When the aqueous cleavage of the Si-F bond of Si(SiH3)3-F (a cluster model of silicon after a halogen's etch) by acid hydrolysis with H3O⁺ (4 further explicit waters, etchant at 1 mol/L, associative path) is calculated with ωB97M-V/SMD//B3LYP-D4 (remark: this method missed its lab check; in ωB97M-V/SMD it lies below a neighboring minimum, so is no barrier from that side; probably too high, as the hydronium must stay beside the bond), the Gibbs energy of the second transition state relative to the separated reactants (Si-F breaks and H transfer, 25 °C) is 63.7 kJ/mol.
When the aqueous cleavage of the Si-O bond of Si(OH)2-O in the ring Si(OH)2O(SiH2O)4 (a cluster model of SiO2) by HF with H3PO4 (3 further explicit waters, etchant at 1 mol/L, its parts already together, associative path) is calculated with PBE0-D3(BJ)/SMD//B3LYP-D4 (remark: this method missed its lab check; in ωB97M-V/SMD it lies below a neighboring minimum, so is no barrier from that side), the Gibbs energy of the second transition state relative to the separated reactants (H transfer, 25 °C) is 26.0 kJ/mol.